First-principles data

| Compound | Space group | Case | Method | Calculated minimum direct energy gap [eV] |
|---|---|---|---|---|
| tetragonal Sn₂Hg₂ZnS₅ | I4̄m2 | - | HSE06 | 1.213 |
| Al2Se5 | I4/m | +1% biaxial strain in the (001) plane | PBEsol | 1.833 |